Simulation summary

Compound; Space group; System; Theory; Formation energy [eV per atom]
Au2Hf2Ti2N3; P-3m1; no spin; DFT (r2SCAN); -1.4